First-principles data

Q: What does r2SCAN give for Mo4GaSiC2 (space group P-6m2)?
A: The mean Bader basin volume (Mo) is 13.4 Å³, the mean Bader basin volume (Ga) is 16.9 Å³, the mean Bader basin volume (Si) is 15.3 Å³ and the mean Bader basin volume (C) is 9.3 Å³.

Q: What does HSE06 give for Cs2TlNbS4 (space group C2/m)?
A: The computed least direct gap is 3.19 eV, the computed band gap with spin-orbit coupling is 3.06 eV and the computed least direct gap with spin-orbit coupling is 3.16 eV.

Q: What does r2SCAN give for La2ZnGa4Al3 (space group P-4m2)?
A: The width of hyperbolic range is 0.00 eV and the mean interband ε2 from 800 to 2500 nm is 45.

Task: estimate the r2SCAN+U result for BaWF6 (space group C2/m).
Answer: other spins edge below the valence band top 3.17 eV and other spins edge above the conduction band bottom 0.99 eV